DFT results

At the r²SCAN level, a neutral N interstitial defect in Ba3Pd4Au4 intermetallic in I-42m, tetragonal (33-atom host supercell, chemical potentials taken from the elemental phases) (remark: doubtful: it includes the strain energy of another functional's geometry) shows a defect formation energy of 1.4 eV.

At the r²SCAN-L level, a neutral Ag vacancy (next to 2 Ag and 10 Au) in Au7Ag5 intermetallic in C2/m, monoclinic (36 atoms per supercell) shows a density of states within about 0.4 eV of the Fermi level of 0.261 states/eV per atom.

At the r²SCAN+D4 level, a neutral B-on-S antisite defect (site 2 of 4) in B2 Ca1 S4 in Cc, monoclinic (42 atoms per supercell) shows a net spin moment of the cell of 1 μB.

At the r²SCAN level, As1 Se3 Tl3 in R3m, rhombohedral shows a computed widest gap near the Fermi level of 1.004 eV and a computed gap between filled and empty levels of 1.004 eV. As measured, it has a band gap of 1.3 eV.

At the HSE level, Zr replacing In in In1 N4 P1 Zn2 in Pmn21, orthorhombic (1 out of 4) (remark: doubtful: it includes the strain energy of another functional's geometry) shows a substitution energy of -1.8 eV.

At the rVV10 level, 1T-VSe2 in P-3m1 shows a lattice constant a of 3.416 Å and a lattice constant c of 6.186 Å. When it is measured, a = 3.348, c = 6.122 Å (CdI2 type).

At the HSE level, a neutral Hg vacancy (next to 4 S) in Hg2Zn4S3Se3 in P1 (24-atom cell) shows a computed widest gap near the Fermi level of 1.789 eV and a computed gap between filled and empty levels of 0.000 eV.

According to HSE, TiNbMoCu intermetallic in F-43m, cubic has a density of states within about 0.4 eV of the Fermi level of 0.693 states/eV per atom.

According to GGA-PBEsol, Ga replacing Mg in Mg2AgInS4 (magnesium silver indium sulfide) in I-42m, tetragonal (1 out of 10) has a substitution energy of 2.5 eV.

According to MS0, a neutral Ba interstitial in K2BaTa3O9 in P-3m1 (30-atom cell, from the pure elements) (remark: doubtful: it includes the strain energy of another functional's geometry) has a defect formation energy of 5.4 eV.

At the LDA level, Y2Cu2GeSn in P3m1 (remark: doubtful) shows a density of states within about 0.4 eV of the Fermi level of 0.213 states/eV per atom.

At the GGA-PBEsol level, a (010) slab of Ca4AuAgN2 (calcium gold silver nitride) in Amm2, orthorhombic (7.0 Å slab) shows an ionization potential of 3.2 eV.

According to TPSS, a (100) slab of KBiO2 (potassium bismuth oxide) in C2/c, monoclinic (15.9 Å slab) (remark: doubtful: it includes the strain energy of another functional's geometry) has a surface energy of 0.4 J/m².

At the MACE-MPA-0+D3(BJ) (machine-learned potential) level, an atomically thin sheet of TiS3 (titanium sulfide) in Cmcm, orthorhombic (1L) shows an energy of formation of -1.1 eV per atom.

According to HSEsol, the (11-20) surface of KCrS2 in P-3m1 (7.2 Å film) has an electron affinity of 2.9 eV.

At the r²SCAN+rVV10 level, ScMnFe4 intermetallic in F-43m, cubic shows a density of states within about 0.4 eV of the Fermi level of 1.116 states/eV per atom, a spin polarisation near the Fermi level of -60.11 % and a largest spin moment on one atom of 3.844 μB.

According to MS1, a (100) slab of NaAg2Cl3 (sodium silver chloride) in I4/mmm, tetragonal (9.7 Å slab) has an electron affinity of 3.5 eV.

According to GGA-PBEsol, Fe substituting for Co in LaCoIn5 in P4/mmm (1 in 4) has a density of states within about 0.4 eV of the Fermi level of 0.512 states/eV per atom, a spin polarisation near the Fermi level of -8.35 %, a net spin moment of the cell of 0.877 μB and a largest spin moment on one atom of 1.530 μB.

At the HSE level, a (10-10) slab of W2Fe3Si (tungsten iron silicide) in P63/mmc, hexagonal (8.1 Å slab) (remark: doubtful: it includes the strain energy of another functional's geometry) shows a surface energy of 3.2 J/m².

According to r²SCAN, a (11-20) slab of Au2AgZn intermetallic in R-3m, rhombohedral (4.3 Å slab) has a surface energy of 1.0 J/m².

According to r²SCAN, Sn replacing Cu (site 1 of 2) in Cu3 P1 S4 in Pmn21, orthorhombic (1 out of 12) has a lattice constant a of 7.592 Å, a lattice constant b of 6.232 Å, a lattice constant c of 6.032 Å, a mean distance from the doped site to its 4 nearest neighbours of 2.743 Å and a change in volume per atom of 4.209 %.

At the HSE level, a (010) slab of BeHgS2 (beryllium mercury sulfide) in Pmn21, orthorhombic (15.3 Å slab) shows a mean distance to the nearest neighbour of 2.193 Å, a distance between the film's outermost nuclei of 13.38 Å and a shortest distance between two atoms of 2.064 Å.

According to GGA-PBEsol, the (100) surface of In5GaAs2Sb4 in C2 (20.1 Å film) has a work function of 4.5 eV.

At the r²SCAN+SOC level, a neutral Sn interstitial in AgAuSn in F-43m (24-atom cell) shows a density of states within about 0.4 eV of the Fermi level of 0.333 states/eV per atom.